First-principles data

## gaseous Ge(SiH3)3, name: tris(silyl)germanium
binary-encounter-Bethe (BEB) theory on G0W0 levels//ωB97X-D3(BJ) results
remark: not checked against measurements
electron-impact ionization rate constant (Maxwellian EEDF, Te = 2 eV): 9.2e-16 m³/s
electron-impact ionization rate constant (Maxwellian EEDF, Te = 3 eV): 6.3e-15 m³/s
electron-impact ionization rate constant (Maxwellian EEDF, Te = 5 eV): 3.5e-14 m³/s
electron-impact ionization rate constant (Maxwellian EEDF, Te = 10 eV): 1.6e-13 m³/s

## bare monoclinic HfO2(-111), one impact of a neutral 25 eV Ne atom, incident along the normal, on a line that passes 0.80 Å from O 1.2 Å below the top and 1.59 Å from Hf 1.2 Å below the top, slab at 0 K
PBEsol on r2SCAN geometries results
remark: not checked against measurements; one trajectory, not a mean
energy of the relaxed slab containing the Ne, plus the ejecta at rest, minus that of the untouched slab and the free projectile: 2.34 eV